Simulation summary

amorphous InGaZnO4 (cooled at 270 K/ps), In atom (bonded to 6 O; 3.97 Å from the defect) at an O vacancy (charge 0; the missing O was bonded to 1 In, 1 Ga and 2 Zn; nearest metals Zn at 1.7 Å, Zn at 1.7 Å, Ga at 1.7 Å, In at 2.4 Å and In at 3.4 Å) / LAK on r²SCAN geometries (remark: such values missed their lab check, which had only other elements; a learned potential made the glass; includes a lasting rearrangement of the glass) / C_Q (e²qQ/h) of ¹¹⁵In: -144 MHz